When the (100) Mn2LaSiN surface (space group No. 63) (3.8 Å film) is calculated with PBEsol (remark: not the ground state), the vacuum work function is 3.3 eV. We ran PBEsol on the (110) surface of TiRuRhAl intermetallic (space group No. 216) (6.4 Å film) and found that its vacuum work function is 4.6 eV. We ran PBEsol on the (010) surface of NbFeP (space group Pnma) (3.6 Å film) and found that its vacuum work function is 4.4 eV. When the (110) surface of Y3NbRu4 (space group P4/mmm) (9.3 Å film) is calculated with r2SCAN, the vacuum work function is 3.8 eV.